Within DFT (r2SCAN), Mo4 W5 (I4/mmm) is found to have a spin polarisation of the current, negative for the minority spin of 0.00 %, a lowest plasma frequency of any direction of 7.18 eV, a highest plasma frequency of any direction of 7.59 eV, a resistivity times mean free path of 8.4 10⁻¹⁶ Ω m², a resistivity times mean free path, along the best axis of 7.8 10⁻¹⁶ Ω m² and a resistivity times mean free path, along the worst axis of 8.8 10⁻¹⁶ Ω m².